Simulation summary

Q: What does r2SCAN+rVV10 give for a surface Pt atom (bonded to 9 Pt, and to Al of the adsorbate; 0.1 Å above the adsorbate-free surface's top heavy atom; one of 2 alike) beside the adsorbed product of the step AlCl3 → AlCl2* + Cl* on clean Pt(111) surface (adsorption density 0.94 nm⁻²) (remark: the program warned about the relaxation's electronic state; the product may have lower forms)?
A: The min. Pt-Pt bond distance is 2.71 Å, the maximum Pt–Pt bond length is 2.87 Å and the d(Pt–Al_ads) is 2.42 Å.